{"compound": "1,2,4-triazole adsorbed on bare Co(0001)", "system": "coverage 1.19 × 10¹⁴ cm⁻², molecular state", "method": "rev-vdW-DF2", "shortest N_ads–Co_surf bond distance [Å]": 1.99}
{"compound": "HI adsorbed on β-Si3N4(0001) with 6.0 NH2 and 6.0 NH per nm²", "system": "coverage 0.67 per nm², intact", "method": "r²SCAN+rVV10", "remark": "at best metastable, as a reacted form is lower in r2SCAN+rVV10", "Q_Bader(adsorbate), net [e]": -0.01, "vacuum level shift ΔE_vac due to adsorption [eV]": 0.07}
{"compound": "Al(N(CH3)2)2Br/Al3Sc(111) (Al/Sc termination)", "method": "rev-vdW-DF2", "remark": "this method missed its lab check on binding energies", "Gibbs free energy change on adsorption (harmonic) at 200 °C and 10 Pa [eV]": -0.59, "Gibbs free energy change on adsorption (harmonic) at 300 °C and 10 Pa [eV]": -0.27, "Gibbs free energy change on adsorption (harmonic) at 400 °C and 10 Pa [eV]": 0.04}
{"compound": "Si (elemental silicon)", "system": "sulfur substitutional, spin-1/2 defect with charge +1 in a roughly C_3v configuration", "method": "HSE06", "integrated spin density summed over all S sites [electrons]": 0.04, "integrated spin density summed over all Si sites [electrons]": 0.96}
{"compound": "ZrO2:Te (12.5 cat%) in the monoclinic P21/c phase", "system": "zero pressure, one Zr28Te4O64 SQS", "method": "PBEsol", "remark": "not checked against measurements", "minimum pseudocubic lattice parameter [Å]": 5.170, "intermediate pseudo-cubic cell parameter [Å]": 5.211, "longest pseudocubic axis [Å]": 5.363}
{"compound": "Ge (germanium)", "space_group": "Fd-3m", "system": "P substituting for Ge at the 90° Shockley partial, Burgers vector 1/6⟨112⟩, line along ⟨110⟩, glide plane (111), core structure: glide set, with the double-period reconstruction, one defect per 16.1 Å of line", "method": "HSE06 on r²SCAN geometries", "remark": "the same calculation in r2SCAN missed its lab check in Si; an electronic state is unsure", "binding energy to the dislocation in charge state +1 (positive = attractive) [eV]": 0.39}
{"compound": "interstitial H in amorphous InGaZnO4 of low density (5.24 g/cm³)", "system": "168-atom sample no. 5, Fermi level at the conduction band minimum, against ½H2", "method": "DD-PBE0", "remark": "a learned potential made the glass; the activation energy is too high, to judge by measurements", "formation energy of the most stable site plus percolation barrier for migration, charge +1 [eV]": 0.96}
{"compound": "In–N bond scission in InCl2(H2O)-NH2, a molecular model of InN, via acidic hydrolysis with H3O⁺ in water", "system": "reactants plus 3 explicit H2O, etchant conc. 1 M, hydrolysis route", "method": "r²SCAN-D4/SMD//B3LYP-D4", "remark": "this method missed its lab check; the change with temperature is unreliable; the metal has fewer neighbors than in many solids, so may react far more easily than its film; the metal may hold too few waters; ωB97M-V's barriers on metals are below measured ones", "log10(k_Eyring/s⁻¹) per bond at 80 °C with 1 mol/L etchant": 3.9, "log10(k_Eyring/s⁻¹) per bond at 160 °C with 1 mol/L etchant": 5.5}
{"compound": "the reaction SiN(CH3)2* → N(CH3)2* + Si* on Co/Si-terminated CoSi(100)", "method": "optB88-vdW//rev-vdW-DF2", "remark": "the same calculation in rev-vdW-DF2 missed its lab check; no saddle was found on the path", "top of the proposed energy profile, referenced to the adsorbed reactant [eV]": 0.29}
{"compound": "gaseous CH2ClBr", "system": "name: bromochloromethane", "method": "ωB97X-D3(BJ)", "bond angle ∠(H–C–H) [°]": 112}
{"compound": "gaseous RuI⁻", "system": "quintet, anion of: ruthenium monoiodide", "method": "B2GP-PLYP-D3(BJ)//ωB97X-D3(BJ)", "remark": "the triplet is spin-contaminated, so the true gap may differ much", "Eel(S = 1) − Eel(S = 2) [eV]": 0.34}
{"compound": "α-cristobalite SiO2(101) with a surface Si-H density of 4.9 nm⁻²", "system": "reaction Si-H* + MoOCl4 → Si-Cl* + MoHOCl3, lateral cell area: 1.63 nm²", "method": "ωB97M-V//r²SCAN+rVV10", "remark": "not checked against measurements", "ΔE, separated reactants → adsorbed products [eV]": -1.01, "ΔE_rxn (separated reactants → separated products) [eV]": -0.63, "product desorption energy [eV]": 0.38}